Computed values

* Si4O5N2 layer on the (001) surface of silicon, Si atom (bonded to 3 O at 1.59 to 1.78 Å and 1 Si at 2.32 Å; 1.7 Å from the defect's centre; 0.9 Å into the amorphous Si4O5N2 from the interface) at an N vacancy (charge +1; 1.9 Å into the amorphous Si4O5N2 from the interface) in a stack: DFT-HSE06 (remark: one small model of the interface; atoms move off their sites) q_Si (IAO, ground state) 1.33 e